First-principles data

Formula & Symmetry & Theory & Remark & Highest-frequency Γ mode without LO–TO splitting [cm⁻¹] \\
\hline
Ca3Se2Te & P-3m1 & PBEsol & without LO-TO splitting & 245 \\